How well do first-principles methods describe UCo2Zn20 (Fd-3m)?

Band gap. Calculations give 0.00 eV with DFT (r2SCAN). In the lab it is 0 eV (a metal, no gap).